Calculated properties

bare (-111) surface of monoclinic ZrO2, reaction Sn(NMe2)4 → Sn(NMe2)3* + NMe2* (dissociative adsorption), A_cell = 1.33 nm² by RPBE//r2SCAN+rVV10 (remark: r2SCAN+rVV10 missed its lab check on barriers) → activation barrier (from the adsorbed state) 0.51 eV, transition-state energy (relative to the separated reactants) 0.83 eV, reverse barrier -0.02 eV, overall barrier (largest rise from any state to a later one) 0.85 eV
hafnium zirconate (Pc), C atom occupying an O lattice site complexed with a Ga atom occupying a Hf lattice site, ferroelectric orthorhombic phase with alternating (001) planes of Hf and Zr, q = +1, at the O site neighboring 2 Hf at 2.12–2.24 Å and 2 Zr at 2.15–2.26 Å by DFT-r2SCAN (remark: such values missed their lab check) → initial-state O 1s binding-energy shift from the perfect crystal (one atom 2.0 Å from the defect's centre) 1.32 eV, initial-state O 1s binding-energy shift from the perfect crystal (one atom 2.1 Å from the defect's centre) 1.32 eV, initial-state O 1s binding-energy shift from the perfect crystal (one atom 2.3 Å from the defect's centre) 0.23 eV, initial-state O 1s binding-energy shift from the perfect crystal (one atom 2.7 Å from the defect's centre, the lower in value of 2 sorts there) 0.05 eV, initial-state O 1s binding-energy shift from the perfect crystal (one atom 2.7 Å from the defect's centre, the higher in value of 2 sorts there) 0.21 eV, initial-state O 1s binding-energy shift from the perfect crystal (one atom 2.8 Å from the defect's centre) 0.35 eV